TlKSe2 in I4/mcm, tetragonal by DFT (r2SCAN) => bulk modulus 22 GPa
Y4BS3 in Cmmm, orthorhombic by HSEsol => bulk modulus 96 GPa
Sn3Si3N8 in Imm2, orthorhombic by DFT (PBEsol) => bulk modulus 224 GPa
CoZnTe2O6 in P21/c, monoclinic by hybrid DFT (HSE06) => bulk modulus 85 GPa
AlPd2Sr in Pmmn, orthorhombic by PET-MAD-S 1.6 (machine-learned potential) => bulk modulus 56 GPa
Mo8W2Nb in C2/m, monoclinic by DFT (PBEsol) => bulk modulus 280 GPa
Ga2HgSe2 in C2/m, monoclinic by PET-MAD-S 1.6 (machine-learned potential) => bulk modulus 21 GPa
Sn2AuCo in P-3m1, trigonal by hybrid DFT (HSE06) => bulk modulus 116 GPa
Mn3Nb2Ge in P63/mmc, hexagonal by DFT (PBEsol) => bulk modulus 230 GPa
Cs4TeHI in I4mm, tetragonal by PET-OMat-S (machine-learned potential) => bulk modulus 9 GPa
Sc4Zn3Si in R-3m by PET-OMat-S (machine-learned potential) => bulk modulus 78 GPa
Pd6La2P in R-3m, rhombohedral by MACE-MPA-0 (machine-learned potential) => bulk modulus 113 GPa